Task: estimate the HSE06 hybrid DFT result for pyrite-type RhSe₂ (after r2SCAN structural relaxation).
Answer: mean Fermi velocity 4.49 ×10⁵ m/s

Task: estimate the r2SCAN meta-GGA result for La7Rh3 (P63mc) (r2SCAN structure).
Answer: mean Fermi velocity 2.20 ×10⁵ m/s